Crystal  Symmetry  Theory  Result
AuIn₂  C2/m  DFT (r2SCAN)  N(E_F) with SOC 0.31 per eV per atom
LuTa₇O₁₉  P6̄c2  DFT (r2SCAN)  EFG tensor eigenvalue V_zz for Lu 4.00 ×10²¹ V/m²; EFG asymmetry parameter η at the Lu site 0.00; unsigned quadrupole coupling constant (QCC) of Lu 338 MHz; highest zero-field quadrupole resonance frequency of the Lu nuclei 72.4 MHz